We ran r²SCAN+rVV10 on the (20-1) surface of AuTe2F [Cm] (ending in Te over Au and, on the other side, ending in F over Te) and found that its γ_avg is 0.67 J/m² and its average isotropic surface stress (positive = tensile) is 0.1 N/m.